Computed values

With HSE06 on r2SCAN geometries, we obtain for an O atom (bonded to 3 Ga; 3.35 Å from the defect) at an O vacancy (charge +2; the missing O was bonded to 4 In; nearest metals In at 2.1 Å, In at 2.2 Å, In at 2.2 Å, In at 2.2 Å and Ga at 3.4 Å) in amorphous In-Ga oxide (In:Ga = 1:1) (remark: such values missed their lab check; a learned potential made the glass) a nuclear quadrupole coupling constant C_Q of ¹⁷O of 5.49 MHz.
With HSE06, we obtain for Sr on Hf's site next to interstitial H in HfO2 in Pca21 (in its lowest form at each charge) (remark: not checked against measurements) a lowest eigenvalue of the elastic dipole tensor in charge state -1, with the Fermi level at the VBM (positive for lattice expansion) of 15.0 eV, a second-largest principal value of the elastic dipole tensor P_ij at q = -1 with the Fermi level at the valence band edge (positive sign for expansion) of 21.8 eV and a most positive principal value of the elastic dipole tensor for charge state -1, Fermi level pinned at the VBM (positive for an expansive defect) of 26.1 eV.
Calculations on wurtzite ZnO with 8.33% of the anions replaced by Se (no applied stress, Zn48O44Se4 supercell, polarization reversed uniformly by way of the layered hexagonal phase) with LDA (remark: not checked against measurements) yield a ferroelectric switching energy barrier of 183.8 meV per formula unit, an E_reversed − E_initial (dopants fixed in place) of 0.0 meV per formula unit and a spontaneous polarization P_s (half the switched charge along c) of 84.2 μC/cm².
Calculations on an O atom (bonded to 1 In, 1 Ga and 2 Zn; 3.23 Å from the defect) at interstitial H (charge -1; as H on metal; nearest metals Zn at 1.6 Å, In at 2.2 Å, Zn at 2.6 Å, Ga at 2.7 Å and Ga at 3.1 Å) in amorphous oxide with a metal composition of In:Ga:Zn = 1:3:6 with LAK on r2SCAN geometries (remark: such values missed their lab check; a learned potential made the glass; usually not the lowest form at this charge; includes a lasting rearrangement of the glass; the sign means little, as η is near 1) yield a nuclear quadrupole coupling constant C_Q of ¹⁷O of 2.08 MHz.
Calculations on the reaction Hf* + 4 F* + 2 Hdmae(g) → Hf vacancy + HfF2(dmae)2(g) + 2 HF(g) (dmae = 2-dimethylaminoethoxide) at a top Hf atom (originally bonded to 6 F; already out on the surface, 6.3 Å from its lattice site) on F-covered monoclinic HfO2(-111), 18.3 F atoms/nm² (with surface reconstruction, 1.31 nm² surface cell) with RPBE//r2SCAN+rVV10 (remark: r2SCAN+rVV10 missed its lab check on which materials etch; the last uptake includes an O atom's return to its site; the surface has many rebuilt forms, and lower ones may exist; the surface is metastable, as it has a lower form) yield a ΔE_overall per atom removed of 1.59 eV.
With HSE06 ΔSCF on r2SCAN+rVV10 geometries, we obtain for an N atom (in C12H29N3Ta; bonded to 2 C and Ta; N-C 1.46 to 1.47 Å, N-Ta 2.02 Å) of the adsorbed product of the step O-H* + Ta(NtBu)(NEt2)3 → O-Ta(NtBu)(NEt2)2* + HNEt2 on hydroxyl-covered monoclinic ZrO2(-111) with a bridging OH density of 4.5 × 10¹⁴ cm⁻² (surface coverage 0.75 nm⁻²) (remark: not checked against measurements; the product may have lower forms) a shift in N 1s binding energy relative to N bonded to 2 C and Ta in gaseous TBTDET of -0.50 eV.
With RPBE//rev-vdW-DF2, we obtain for Al(CH3)2F* → Al(CH3)F* + CH3* on Al/Co-terminated CoAl(110) (remark: this method puts whole depositions too far uphill) a surface reaction energy ΔE, each adsorbate in its own cell of -0.60 eV.
With DD-PBE0 on HSE06 geometries, we obtain for Re incorporated on the Ga sublattice (Re_Ga) in InGaZnO4 in P2/m (Ga and Zn ordered in rows, charge +2, spin 1, about Cs symmetry, nucleus: O with 1 Re at 1.86 Å, 1 Ga at 1.99 Å and 1 Zn at 2.11 Å, 1.86 Å from the atom with the most spin, mean of 2 alike) a ¹⁷O Fermi contact term of -3.98 MHz, an A_dip(¹⁷O) (A∥ = A_iso + 2A_dip) of -9.35 MHz, a ¹⁷O C_Q of 6.25 MHz and a Voronoi spin population of the atom of 0.105 electrons.
With ωB97M-V//r2SCAN+rVV10, we obtain for iPrOH adsorbed on bare hexagonal La2O3(0001) (adsorbed as the whole molecule, 0.83 per square nanometre) an adsorption energy E_ads (negative = exothermic) of -0.88 eV.
Calculations on an N atom (bonded to 4 Ga at 1.88 to 2.03 Å; 2.9 Å from the defect's centre; 3.2 Å into the GaN from the interface at the N face (000-1) of GaN) at interstitial H (charge +1; 5.2 Å into the GaN from the interface at the N face (000-1) of GaN) in a stack of GaN/Si3N4 heterostructure formed on the polar surfaces of GaN with r2SCAN ΔSCF on HSE06 geometries (remark: atoms' shifts narrowly missed their lab check; one small model of the interface) yield a defect-induced shift in the N 1s binding energy of the same atom of 0.67 eV.
With rev-vdW-DF2, we obtain for AlCpCl adsorbed on Al-terminated NiAl(100) (remark: an adsorbate's ring lies on the surface, and has nearly left its metal) a Bader net charge Q_ads of -3.13 e, a ΔΦ_ads at an area of 1.0 nm² per adsorbate of -0.07 eV and a highest adsorbate normal-mode frequency (harmonic approximation) of 2948 cm-1.
With rev-vdW-DF2, we obtain for Al(acac)(CH3)2 adsorbed on Al-terminated Ni2Al3(10-11) (acac: acetylacetonate) (remark: this method missed its lab check on binding energies) a ΔG_ads (harmonic approximation, 200 °C, 10 Pa) of -1.14 eV, a ΔG_ads (harmonic approximation, 300 °C, 10 Pa) of -0.80 eV and a ΔG_ads (harmonic approximation, 400 °C, 10 Pa) of -0.47 eV.
Calculations on Hf_Si near the o-Hf0.5Zr0.5O2(100)/a-SiO2 interface (2.1 Å from interface 2 in a-SiO2, coordinated by 4 O) with HSE06 (remark: one site in one model; a metastable level; includes a wider rearrangement of the stack; involves a charge at which the stack's own anions bond to each other; not converged with the cell's size; its depth differs with its charge; this method missed its lab check; includes rebonding) yield a vertical +4→+3 CTL above the VBM of o-Hf0.5Zr0.5O2 of 4.88 eV, a reorganisation energy released in charge state +3 after vertical charge transition from +4 of 3.21 eV and a configuration-coordinate difference ΔQ between the +4 and +3 charge states of 14.3 amu^½ Å.
With PBEsol on r2SCAN geometries, we obtain for interstitial O (2.5 Å into the monoclinic ZrO2(010) from the electrode's outer plane; nearest its centre are O at 0.0 Å, Ti at 1.7 Å and Zr at 2.3 Å) in a stack of monoclinic ZrO2(010) slab contacted on both sides by TiN(001), with a surplus of 5.5 O atoms nm⁻² (remark: atoms' shifts narrowly missed their lab check; one small model of the interface; includes a wider rearrangement of the stack; atoms move off their sites) a defect-induced Ti 2p core-level binding-energy shift without final-state effects, for an individual atom 1.7 Å from the defect centre of -0.02 eV, a defect-induced Zr 3d core-level binding-energy shift without final-state effects, for an individual atom 2.3 Å from the defect centre of -0.16 eV, a defect-induced Zr 3d core-level binding-energy shift without final-state effects, for an individual atom 2.4 Å from the defect centre of -0.03 eV, a defect-induced O 1s core-level binding-energy shift without final-state effects, for an individual atom 2.4 Å from the defect centre of -0.29 eV, an initial-state O 1s core-level shift (CLS) in binding energy due to the defect for a single atom at 2.5 Å from its centre (3rd highest in value of 3 inequivalent sites there) of -0.21 eV and an initial-state O 1s core-electron binding energy shift (ΔCEBE) induced by the defect on one atom lying 2.5 Å from its centre, the 2nd of 3 classes at that radius from highest to lowest value of -0.05 eV.
Calculations on a complex of a Te substitutional and a F interstitial (Te_Si–F_i) in Si (charge 0, spin 1/2, about C3v symmetry, nucleus: F with 1 Si at 1.72 Å, part of the defect, 6.02 Å from the atom with the most spin) with r2SCAN on HSE06 geometries (remark: the cell is far too small for this state; sensitive to the k-mesh) yield a Voronoi spin population of the atom of 0.002 electrons.
With binary-encounter-Bethe (BEB) theory on G0W0 levels//ωB97X-D3(BJ), we obtain for gaseous Si(GeH3)(NMe2)3 (name: tris(dimethylamino)(germyl)silane) (remark: this method missed its lab check) a maximum total electron-impact ionization cross section of 34.2 Å².